We ran PBEsol on tetragonal Ti3NbGe2 (I4mm) and found that its density of electronic states g(E) within roughly 0.2 eV on either side of the Fermi level is 0.759 states/eV per atom, its Hill-averaged shear modulus GH is 63.54 GPa, its aggregate Young's modulus Y (VRH) is 167.4 GPa, its elastic stiffness constant C11 is 201.3 GPa, its elastic stiffness constant C12 is 146.9 GPa and its elastic stiffness constant C13 is 92.29 GPa. We ran B3PW91 on Rb3BAs2 (C2/c) (+3.6% shear strain between [001] and [010]) and found that its calculated energy band gap is 2.49 eV. We ran HSE06 on orthorhombic InNaH4 (Cmcm) and found that its calculated energy band gap is 5.22 eV. When trigonal SnCo2Ge2 (P-3m1) is calculated with TM (remark: doubtful: the cell isn't fully relaxed), the formation energy per atom is -0.14 eV/atom. When monoclinic AuCu5 (C2/m) (using the Cu5In cell parameters) is calculated with r²SCAN, the density of electronic states g(E) within roughly 0.2 eV on either side of the Fermi level is 0.287 states/eV per atom. When half-Heusler CoTiAs is calculated with LDA, the bulk modulus K is 195 GPa. We ran PBEsol+SOC on trigonal In2V3ZrC2 (P3m1) and found that its density of electronic states g(E) within roughly 0.2 eV on either side of the Fermi level is 0.704 states/eV per atom. We ran PET-OMat-S (machine-learned potential) on monoclinic Al3GaP3Sb (Cm) (P = 2 GPa) and found that its volume per atom is 22.4 Å³/atom. When monoclinic TaLaCa2O6 (C2/m) is calculated with TM, the harmonic mean of the directional hole effective masses is 2.270 m₀. When orthorhombic CdCs2S2 (Ibam) (ε_biax = -1.6% in the (010) plane) is calculated with r²SCAN, the static k value is 8.4. We ran PET-MAD-S 1.6 (machine-learned potential) on orthorhombic InRu3Sc2 (Cmmm) and found that its volume per atom is 16.3 Å³/atom. We ran PBEsol on monoclinic Ag2CO3 (ε_biax = -1.5% in the (010) plane) and found that its strain energy is 1.606 meV atom⁻¹ and its mean in-plane stress (negative in compression) is -1.407 GPa.